formula  space group  case  theory  result
GaMoO2  R-3m  -  PBEsol+DMFT  maximum long-time d-shell magnetic moment in the paramagnetic phase 0.094 μ_B; instantaneous d-shell moment (maximum over sites) 1.624 μ_B; quasi-particle mass in units of the bare band mass 1.141
Mg3BN3  P4/mmm  +1% biaxial strain in the (001) plane  MACE-MPA-0 (machine-learned potential)  strain energy 1.322 meV atom⁻¹; average in-plane stress (tensile positive) 1.924 GPa